orthorhombic CsFeSe2 (Immm) / PBE (remark: doubtful: the average over energy may be far from the value at the Fermi level itself, and can even change the other way) / spin polarisation in the vicinity of the Fermi level: 50.90 %
FeCoNi (Imm2), (010) surface, 7.0 Å film / LDA / spin polarisation in the vicinity of the Fermi level: -52.78 % / maximum local spin moment: 2.641 μ_B
rhombohedral LiFe6Ge4(0001) surface (R-3m), 12.7 Å slab / PBEsol (remark: doubtful) / spin polarisation in the vicinity of the Fermi level: -53.64 %
B2 HfCo (Pm-3m) / PW91 (remark: doubtful) / spin polarisation in the vicinity of the Fermi level: -1.49 %